Computed values

Calculations on WTaB glass (atomic ratio W:Ta:B = 45:23:32) with r²SCAN (remark: a learned potential made the glass) yield a mass per unit volume of 15.75 g/cc, an average coordination number of 11.8, a mean nearest-neighbour bond distance of 2.667 Å and a ΔEf of -0.0543 eV/atom. Calculations on Co5Fe4Ta glass with r²SCAN (remark: a learned potential made the glass) yield a mass per unit volume of 9.618 g/cc, an average coordination number of 12.7, a mean nearest-neighbour bond distance of 2.593 Å and a ΔEf of 0.0590 eV/atom. Calculations on amorphous In–Sn–Zn–Si–O (25.1 at.% In, 7.1 at.% Sn, 5.1 at.% Zn, 2 at.% Si and 60.8 at.% O) with r2SCAN+rVV10 (remark: a learned potential made the glass) yield a mass per unit volume of 6.520 g/cc, an elastic modulus (E) of 119 GPa, an avg. CN of cations of 5.54, a mean nearest-neighbour bond distance of 2.111 Å and a ΔEf of -1.83 eV/atom. With r2SCAN+rVV10, we obtain for amorphous Si62B27Li11 oxide (remark: a learned potential made the glass) a mass per unit volume of 2.215 g/cc, an elastic modulus (E) of 55.7 GPa, an avg. CN of cations of 3.71, a mean nearest-neighbour bond distance of 1.605 Å and a ΔEf of -2.82 eV/atom. Calculations on amorphous Si–Al–Ca–O (21 at.% Si, 11 at.% Al, 4.8 at.% Ca and 63.2 at.% O) with r2SCAN+rVV10 (remark: a learned potential made the glass) yield a mass per unit volume of 2.613 g/cc, an elastic modulus (E) of 76.8 GPa, an avg. CN of cations of 4.39, a mean nearest-neighbour bond distance of 1.828 Å and a ΔEf of -3.09 eV/atom. Calculations on amorphous GeSbTeSe (atomic ratio Ge:Sb:Te:Se = 24:15:21:40) with r2SCAN+rVV10 (remark: a learned potential made the glass) yield a mass per unit volume of 4.998 g/cc, an elastic modulus (E) of 19.1 GPa, an average coordination number of 2.67, a mean nearest-neighbour bond distance of 2.568 Å and a ΔEf of -0.114 eV/atom. Calculations on amorphous Bi55Ba45 oxide with r2SCAN+rVV10 (remark: a learned potential made the glass) yield a mass per unit volume of 6.907 g/cc, an elastic modulus (E) of 34.0 GPa, an avg. CN of cations of 5.05, a mean nearest-neighbour bond distance of 2.489 Å and a ΔEf of -1.96 eV/atom. With r2SCAN+rVV10, we obtain for amorphous Al64Si25B11 oxynitride with 39% N (remark: a learned potential made the glass) a mass per unit volume of 2.909 g/cc, an elastic modulus (E) of 163 GPa, an avg. CN of cations of 4.08, a mean nearest-neighbour bond distance of 1.774 Å and a ΔEf of -2.28 eV/atom. With r2SCAN+rVV10, we obtain for amorphous Ga30Ge25As15Se30 (remark: a learned potential made the glass) a mass per unit volume of 5.011 g/cc, an elastic modulus (E) of 54.2 GPa, an average coordination number of 3.55, a mean nearest-neighbour bond distance of 2.473 Å and a ΔEf of -0.243 eV/atom. Calculations on amorphous In66Zn34 oxide with r2SCAN+rVV10 (remark: a learned potential made the glass) yield a mass per unit volume of 6.457 g/cc, an elastic modulus (E) of 95.0 GPa, an avg. CN of cations of 5.02, a mean nearest-neighbour bond distance of 2.108 Å and a ΔEf of -1.70 eV/atom. With r²SCAN, we obtain for amorphous Ta80Ir20 (remark: a learned potential made the glass) a mass per unit volume of 17.11 g/cc, an average coordination number of 12.7, a mean nearest-neighbour bond distance of 2.955 Å and a ΔEf of -0.166 eV/atom. With r2SCAN+rVV10, we obtain for amorphous La–Al–Si–O (26.1 at.% La, 11.5 at.% Al, 2 at.% Si and 60.4 at.% O) (remark: a learned potential made the glass) a mass per unit volume of 5.426 g/cc, an elastic modulus (E) of 86.5 GPa, an avg. CN of cations of 5.89, a mean nearest-neighbour bond distance of 2.317 Å and a ΔEf of -3.56 eV/atom.